1. bismuth scandium oxide BiScO3 (space group R3m, No. 160): r2SCAN shifted to the HSE06 gap threshold energy for direct absorption of 1 per micrometer 4.65 eV, calculated onset–gap separation (E_onset − E_gap) 0.35 eV, threshold energy for direct absorption of 10 per micrometer 4.82 eV, direct optical absorption coefficient α at λ = 589 nm 0.00 per μm, ideal solar cell efficiency η (thickness L = 0.5 μm, direct absorption) 0.0 %
2. RbAg2VO4 (space group I-42m): r2SCAN shifted to the HSE06 gap threshold energy for direct absorption of 1 per micrometer 2.93 eV, calculated onset–gap separation (E_onset − E_gap) 0.15 eV, threshold energy for direct absorption of 10 per micrometer 3.76 eV, direct optical absorption coefficient α at λ = 589 nm 0.00 per μm, ideal solar cell efficiency η (thickness L = 0.5 μm, direct absorption) 4.9 %
3. alpha-UOF4: r2SCAN shifted to the HSE06 gap threshold energy for direct absorption of 1 per micrometer 4.84 eV, calculated onset–gap separation (E_onset − E_gap) 0.06 eV, threshold energy for direct absorption of 10 per micrometer 5.33 eV, direct optical absorption coefficient α at λ = 589 nm 0.00 per μm, ideal solar cell efficiency η (thickness L = 0.5 μm, direct absorption) 0.0 %
4. aluminum vanadium oxide AlVO4 (space group P2/c, No. 13): r2SCAN shifted to the HSE06 gap threshold energy for direct absorption of 1 per micrometer 2.86 eV, calculated onset–gap separation (E_onset − E_gap) 0.06 eV, threshold energy for direct absorption of 10 per micrometer 3.35 eV, direct optical absorption coefficient α at λ = 589 nm 0.00 per μm, ideal solar cell efficiency η (thickness L = 0.5 μm, direct absorption) 6.0 %
5. barium gadolinium iridium oxide Ba3GdIrO6 (space group R-3c, No. 167): r2SCAN shifted to the HSE06 gap threshold energy for direct absorption of 1 per micrometer 3.31 eV, calculated onset–gap separation (E_onset − E_gap) 0.00 eV, threshold energy for direct absorption of 10 per micrometer 3.46 eV, direct optical absorption coefficient α at λ = 589 nm 0.00 per μm, ideal solar cell efficiency η (thickness L = 0.5 μm, direct absorption) 2.1 %
6. Sr2(PO4)I (space group P21/c): r2SCAN shifted to the HSE06 gap threshold energy for direct absorption of 1 per micrometer 5.43 eV, calculated onset–gap separation (E_onset − E_gap) 0.06 eV, threshold energy for direct absorption of 10 per micrometer 6.16 eV, direct optical absorption coefficient α at λ = 589 nm 0.00 per μm, ideal solar cell efficiency η (thickness L = 0.5 μm, direct absorption) 0.0 %
7. high-temperature tetragonal La2CuO4: r2SCAN shifted to the HSE06 gap threshold energy for direct absorption of 1 per micrometer 3.19 eV, calculated onset–gap separation (E_onset − E_gap) 0.42 eV, threshold energy for direct absorption of 10 per micrometer 3.31 eV, direct optical absorption coefficient α at λ = 589 nm 0.00 per μm, ideal solar cell efficiency η (thickness L = 0.5 μm, direct absorption) 2.4 %
8. lithium magnesium manganese fluoride Li2MgMnF6 (space group R3, No. 146): r2SCAN+U shifted to the HSE06 gap threshold energy for direct absorption of 1 per micrometer 7.40 eV, calculated onset–gap separation (E_onset − E_gap) 1.44 eV, threshold energy for direct absorption of 10 per micrometer 9.57 eV, direct optical absorption coefficient α at λ = 589 nm 0.00 per μm, ideal solar cell efficiency η (thickness L = 0.5 μm, direct absorption) 0.0 %